Simulation summary

According to HSE06, the (100) face of ThAsS in P4/nmm (6.0 Å thick film) (remark: doubtful: it includes the strain energy of another functional's geometry) has a surface energy of 1.1 J/m2.
According to HSE06, the (100) surface of Y5CS5 in C2/m (11.5 Å film) (remark: doubtful: it includes the strain energy of another functional's geometry) has a surface energy of 1.3 J/m2.
According to PET-OMAD-S (machine-learned potential), the (10-10) surface of TiPdIn in P63/mmc (16.0 Å film) has a surface energy of 1.7 J/m2.
At the PET-OMat-S (machine-learned potential) level, the (001) face of RuPd2NiGe2 in P4_2/nmc (19.1 Å thick film) shows a surface energy of 1.1 J/m2.
At the AM05 level, the (001) surface of MgYGe in I4/mmm (15.1 Å film) shows a surface energy of 1.0 J/m2.
At the r2SCAN+SOC level, the (100) face of RbMgAgTe2 in I-4m2 (9.0 Å thick film) (remark: doubtful: it includes the strain energy of another functional's geometry) shows a surface energy of 0.4 J/m2.
At the r2SCAN level, the (110) face of VW3Cr4 in P4/mmm (4.2 Å thick film) shows a surface energy of 3.4 J/m2.
According to LDA, the (11-20) face of ordered In0.25Al0.75P0.5Sb0.5 in P3m1 (6.3 Å thick film) (remark: doubtful: it includes the strain energy of another functional's geometry) has a surface energy of 0.7 J/m2.